Calculated properties

Task: estimate the DFT-LDA result for perovskite CaTiO3:Ba,Zr (6 Ba_Ca + 6 Zr_Ti per 8 f.u.) (one quasi-random cell, stress-free, space group P1, pseudocubic axes a ≤ b ≤ c) (remark: not checked against measurements).
Answer: lattice constant a 4.052 Å, lattice constant b 4.059 Å, lattice constant c 4.090 Å and volume per formula unit 67.29 Å³

Q: What does DFT-LDA give for planar-constrained hexagonal h-ZnS with 41.7% of the cations replaced by Mg (stress-free, one quasi-random Zn28Mg20S48 cell) (remark: not checked against measurements)?
A: The lattice constant a is 4.050 Å and the lattice constant c is 5.401 Å.

Q: What does r2SCAN meta-GGA give for rock salt AlN with B on 4.17% of the cation sites and Lu on 4.17% of the cation sites (stress-free, one quasi-random Al44B2Lu2N48 cell) (remark: not checked against measurements)?
A: The lattice constant a is 4.087 Å.

Task: estimate the r2SCAN meta-GGA result for (Mg, Zr) co-doped layered hexagonal AlN with 16.7% Mg and 16.7% Zr on the cation sites, layers held flat (clamped to the wurtzite phase's (0001) plane at +3% biaxial strain, one quasi-random Al32Mg8Zr8N48 cell) (remark: not checked against measurements).
Answer: lattice constant a 3.344 Å and lattice constant c 4.409 Å

Q: What does DFT (PBEsol) give for zirconium-doped wurtzite ZnO (2.08% of the cation sites) with 2.08% compensating cation vacancies (stress-free, one quasi-random Zn46ZrO48 cell) (remark: not checked against measurements)?
A: The lattice constant a is 3.248 Å and the lattice constant c is 5.154 Å.

Task: estimate the DFT (PBEsol) result for a superlattice of alternating rutile TiO2 and SnO2 layers in the (100) orientation (7 and 1 cation planes in turn, stress-free, space group P2, the ideal rutile cell's axes) (remark: not checked against measurements; the rutile cell can't hold a distortion that may lower it).
Answer: lattice constant a 4.622 Å, lattice constant b 4.614 Å, lattice constant c 2.975 Å and volume per formula unit 31.72 Å³

Q: What does r²SCAN+rVV10 give for (Sc + W)-doped rutile TiO2 (16-f.u. cell, Ti sites substituted with 2 Sc and 1 W) (lowest arrangement found, stress-free, space group Cm, the ideal rutile cell's axes a ≤ b) (remark: not checked against measurements; the rutile cell can't hold a distortion that may lower it)?
A: The lattice constant a is 4.617 Å, the lattice constant b is 4.617 Å, the lattice constant c is 2.983 Å, the volume per formula unit is 31.80 Å³ and the largest deviation of a cell angle from 90° is 0.3 degrees.

Task: estimate the r²SCAN+rVV10 result for BaZrO3 perovskite (2 Al_Zr + 1 O vacancy per 8 f.u.) (lowest arrangement found, stress-free, space group Amm2, pseudocubic axes a ≤ b ≤ c) (remark: not checked against measurements; its symmetry isn't settled).
Answer: lattice constant a 4.105 Å, lattice constant b 4.105 Å, lattice constant c 4.182 Å, volume per formula unit 70.48 Å³ and mean bond angle at the anions that join octahedra 175.4 degrees

Q: What does r2SCAN meta-GGA give for (Sr, Zr) co-doped layered hexagonal GaN with 12.5% Sr and 12.5% Zr on the cation sites, layers held flat (stress-free, one quasi-random Ga36Sr6Zr6N48 cell) (remark: not checked against measurements)?
A: The lattice constant a is 3.481 Å and the lattice constant c is 4.828 Å.

Q: What does DFT (PBEsol) give for the planar-constrained layered hexagonal phase of Al0.75Sc0.25N with 2.08% of the cations replaced by Be and 2.08% of the anions by O (stress-free, one quasi-random Al35Sc12BeN47O cell) (remark: not checked against measurements)?
A: The lattice constant a is 3.394 Å and the lattice constant c is 4.244 Å.

Q: What does DFT-LDA give for rock salt-type AlN:Li,Hf (12.5% Li, 25% Hf, relative to all cations) (stress-free, one quasi-random Al30Hf12Li6N48 cell) (remark: not checked against measurements)?
A: The lattice constant a is 4.200 Å.

Q: What does r²SCAN+rVV10 give for rock salt-type GaN:Mg,Ge (8.33% Mg, 8.33% Ge, relative to all cations) (stress-free, one quasi-random Ga40Mg4Ge4N48 cell) (remark: not checked against measurements)?
A: The lattice constant a is 4.214 Å.